Mo(110), with half a layer of O in threefold hollows (2×1), surface Mo atom (bonded to 2 O and 10 Mo, and to I of the adsorbate; 1.1 Å below the adsorbate-free surface's top heavy atom) beside intact adsorbed EtI, coverage 0.89 per nm²
functional: r2SCAN ΔSCF on r2SCAN+rVV10 geometries
remark: its lab check passed, but had no case like this
Mo 3d5/2 core-level binding energy (CLBE, Fermi-level reference, aligned to one measured peak): 228.32 eV
Mo 3d5/2 CLS relative to the substrate component: 0.43 eV
initial-state term of ΔEB(Mo 3d5/2) relative to the substrate line: 0.51 eV
final-state contribution to the Mo 3d5/2 core-level shift relative to the substrate peak: -0.08 eV